Computed values

We ran DFT (PBEsol) on Ta2Nb2Mn (No. 139) and found that its density of states within about 0.4 eV of the Fermi level is 0.860 states/eV per atom.
We ran r2SCAN+SOC on PdPt9Al6 (No. 6) (distant dopant pair) and found that its density of states within about 0.4 eV of the Fermi level is 0.284 states/eV per atom.
We ran DFT (r2SCAN) on sulfur on the selenium site (S_{Se}) in Y6P3TeSe2 (No. 2) (1 out of 6) and found that its density of states within about 0.4 eV of the Fermi level is 0.318 states/eV per atom.
When a neutral vacancy on the nitrogen sublattice (V_{N}) (site 2 of 2) in Ca3CrN3 (No. 63) (supercell of 28 atoms) is calculated with DFT (r2SCAN), the density of states within about 0.4 eV of the Fermi level is 0.217 states/eV per atom, the spin polarisation near the Fermi level is 37.33 % and the net spin moment of the cell is 4.927 μB.
When Ta4Nb4CN3 (No. 156) is calculated with HISS, the density of states within about 0.4 eV of the Fermi level is 0.334 states/eV per atom.
When a neutral vacancy on the gold sublattice (V_{Au}) (next to 1 Au, 1 In and 6 Sn) in PdAu3In3Sn3 (No. 156) (supercell of 30 atoms) is calculated with hybrid DFT (HSE06), the density of states within about 0.4 eV of the Fermi level is 0.308 states/eV per atom.
We ran r2SCAN+SOC on a neutral calcium self-interstitial (Ca_{i}) in Ca2Cu3ZnGe4 (No. 115) (supercell of 30 atoms) and found that its density of states within about 0.4 eV of the Fermi level is 0.290 states/eV per atom.
When a neutral interstitial oxygen atom (O_{i}) in MgZr3N (No. 47) (supercell of 30 atoms) is calculated with r2SCAN+D3(BJ)-ATM, the density of states within about 0.4 eV of the Fermi level is 0.566 states/eV per atom.
We ran WC on a neutral vacancy on the palladium sublattice (V_{Pd}) (12-fold site) in ZrPd5Ga (No. 123) (supercell of 28 atoms) and found that its density of states within about 0.4 eV of the Fermi level is 0.206 states/eV per atom.
We ran DFT (PBEsol) on nitrogen on the oxygen site (N_{O}) in Ba2HfFeO6 (No. 225) (1 out of 18) and found that its density of states within about 0.4 eV of the Fermi level is 0.283 states/eV per atom, its spin polarisation near the Fermi level is -76.71 %, its net spin moment of the cell is 7 μB and its largest spin moment on one atom is 1.736 μB.
When a neutral vacancy on the cobalt sublattice (V_{Co}) in Fe6CoSi (No. 123) (supercell of 32 atoms) is calculated with DFT (r2SCAN), the density of states within about 0.4 eV of the Fermi level is 0.536 states/eV per atom, the spin polarisation near the Fermi level is -35.49 %, the net spin moment of the cell is 66.26 μB and the largest spin moment on one atom is 2.766 μB.
When cadmium on the iridium site (Cd_{Ir}) in A15 Mo3Ir (1 out of 8) is calculated with hybrid DFT (HSE06), the density of states within about 0.4 eV of the Fermi level is 0.812 states/eV per atom.
We ran DFT (PBEsol) on tin on the arsenic site (Sn_{As}) (12-fold site) in Ca2Mg5As3N2 (No. 139) (1 out of 12) and found that its density of states within about 0.4 eV of the Fermi level is 0.325 states/eV per atom.
When TiAlN2 (No. 156) is calculated with DFT-LDA, the density of states within about 0.4 eV of the Fermi level is 0.482 states/eV per atom.
We ran r2SCAN+rVV10 on LaYNi2Ge4 (No. 5) and found that its density of states within about 0.4 eV of the Fermi level is 0.390 states/eV per atom.
We ran rVV10 on a neutral Mo vacancy (site 2 of 2) in Mo3VSe8 (P-6m2) (36-atom cell) and found that its density of states within about 0.4 eV of the Fermi level is 0.441 states/eV per atom, its spin polarisation near the Fermi level is -8.91 % and its largest spin moment on one atom is 0.897 μB.
When a neutral calcium-on-selenium antisite defect (Ca_{Se}) (next to 3 Ca and 3 La) in Ca3La5Se8 (No. 166) (supercell of 32 atoms) is calculated with DFT (r2SCAN), the density of states within about 0.4 eV of the Fermi level is 0.486 states/eV per atom.
When Zn substituting for As in Ti4As3 (I-43d) (1 in 12) is calculated with DFT (PBEsol), the density of states within about 0.4 eV of the Fermi level is 0.717 states/eV per atom.
We ran GFN1-xTB (tight binding) on a neutral vacancy on the sulfur sublattice (V_{S}) (site 1 of 7) in NbW3S7Te (No. 156) (supercell of 36 atoms) and found that its density of states within about 0.4 eV of the Fermi level is 0.300 states/eV per atom.
We ran OFR2 on nickel on the tungsten site (Ni_{W}) in D019 WIr3 (1 out of 6) and found that its density of states within about 0.4 eV of the Fermi level is 0.665 states/eV per atom, its spin polarisation near the Fermi level is -9.29 %, its net spin moment of the cell is 1.55 μB and its largest spin moment on one atom is 0.783 μB.
We ran DFT (PBEsol) on CaNiGa4 (No. 51) and found that its density of states within about 0.4 eV of the Fermi level is 0.319 states/eV per atom.
When Zn substituting for Ga in PuGa3 (P63/mmc) (1 in 18) is calculated with hybrid DFT (HSE06) (remark: not the ground state), the density of states within about 0.4 eV of the Fermi level is 0.307 states/eV per atom, the spin polarisation near the Fermi level is -2.21 %, the net spin moment of the cell is 30.06 μB and the largest spin moment on one atom is 4.743 μB.
We ran hybrid DFT (HSE06) on Hg substituting for Au in Ti3Ni2Au3 (P-62m) (1 in 9) and found that its density of states within about 0.4 eV of the Fermi level is 0.471 states/eV per atom.
When HfTaV2S8 (No. 10) is calculated with DFT-LDA, the density of states within about 0.4 eV of the Fermi level is 0.597 states/eV per atom, the spin polarisation near the Fermi level is 44.81 % and the largest spin moment on one atom is 1.015 μB.
When antimony on the tin site (Sb_{Sn}) (next to 11 Ag and 1 Sn) in Ag8Sn3 (No. 12) (1 out of 9) is calculated with vdW-DF, the density of states within about 0.4 eV of the Fermi level is 0.309 states/eV per atom.
When a neutral vacancy on the gallium sublattice (V_{Ga}) in Sr2Pt2GaAl (No. 15) (supercell of 24 atoms) is calculated with hybrid DFT (HSE06), the density of states within about 0.4 eV of the Fermi level is 0.431 states/eV per atom.
When a neutral germanium-on-manganese antisite defect (Ge_{Mn}) in Mn2GeS4 (No. 227) (supercell of 28 atoms) is calculated with DFT (r2SCAN), the density of states within about 0.4 eV of the Fermi level is 0.266 states/eV per atom, the spin polarisation near the Fermi level is 51.26 %, the net spin moment of the cell is 33.99 μB and the largest spin moment on one atom is 4.394 μB.
We ran DFT (PBEsol) on hafnium on the zirconium site (Hf_{Zr}) in ZrTiMo2Si4 (No. 25) (1 out of 4) and found that its density of states within about 0.4 eV of the Fermi level is 0.623 states/eV per atom.
When a neutral In-on-Ti antisite in TiV3In2C2 (P3m1) (32-atom cell) is calculated with DFT (r2SCAN), the density of states within about 0.4 eV of the Fermi level is 0.606 states/eV per atom.
We ran HISS on B27-TiB and found that its density of states within about 0.4 eV of the Fermi level is 0.333 states/eV per atom.
We ran DFT (PBEsol) on Nb substituting for Sc in L12 ScIr3 (Pm-3m) (1 in 8) and found that its density of states within about 0.4 eV of the Fermi level is 0.883 states/eV per atom.
We ran BLYP on Ca2Ni3P4 (No. 115) and found that its density of states within about 0.4 eV of the Fermi level is 0.499 states/eV per atom.